DFT (r2SCAN) predicts that Ba4SiSb4 in P42/nmc has an enthalpy of formation of -1.06 eV atom⁻¹.